Simulation summary

hexagonal Bi1 Li1 Rb2 (P63/mmc)
functional: HSE06+D3
calculated E_g: 0.71 eV

Zn3Be2Te5 (Imm2)
functional: hybrid DFT (HSE06)
total magnetic moment per atom: 0.00 Bohr magnetons per atom